Computed values

HSE06 ΔSCF on r²SCAN+rVV10 geometries predicts that a surface Hf atom (bonded to 6 O, and to N of the adsorbate; 0.8 Å below the adsorbate-free surface's top heavy atom) beside intact adsorbed SiMe2(NMe2)2 on bare monoclinic HfO2(-111) (coverage 0.76 per nm²) (remark: its lab check passed, but had no case like this; its calibration, in a metal, may not carry over; at best metastable, as a reacted form is lower; less sure for a transition metal in a compound) has a core-level Hf 4f7/2 binding energy (from the vacuum level of the adsorbate-free surface, calibrated to one measured line) of 21.43 eV.